First-principles data

Formula & Space group & System & Theory & Total magnetization of the cell [μ_B] & Maximum spin magnetic moment on a single atom [μ_B] \\
\hline
Zn$_5$HgS$_4$Te$_2$ & R3 & Cl$_\text{S}$ defect (site 1 of 2), 1 in 8 & r2SCAN meta-GGA & 0.967 & 0.282 \\
IrRb$_2$CsO$_4$ & I$\bar{4}$m2 & F$_\text{O}$ defect, 1 in 16 & r2SCAN meta-GGA & 7.005 & 0.785 \\